r2SCAN meta-GGA run on Ti8MnAl2 in Immm (remark: metallic, and in good metals electrons carry most of the heat) finished: Pugh's ratio B/G = 1.73, longitudinal sound velocity vL = 6.61 km/s, transverse sound velocity = 3.77 km/s, vm = 4.19 km/s, ΘD = 491 K, κL,min = 1.2 W m-1 K-1